DFT results

Formula  Case  Functional  Shortest adsorbate–surface O–Ru distance [Å]  Shortest adsorbate–surface C–Ru distance [Å]  Shortest adsorbate–surface H–Ru distance [Å]  Maximum change in C–O bond length upon adsorption [Å]  Maximum change in C–H bond length upon adsorption [Å]  Largest change in C-C bond length on adsorption [Å]
butanal adsorbed on bare Ru(0001)  adsorbed as the whole molecule, 0.99 per square nanometre  r2SCAN+rVV10  2.12  2.16  1.82  0.146  0.092  0.017